Computed values

Compound & Symmetry & Functional & CIELAB lightness L* & a* value & b* (CIELAB color) & Chroma in the CIE L*a*b* colour space \\
\hline
intermetallic In₄GaSn & C2/m & r2SCAN & 93 & 0.00 & 0.00 & 0.00 \\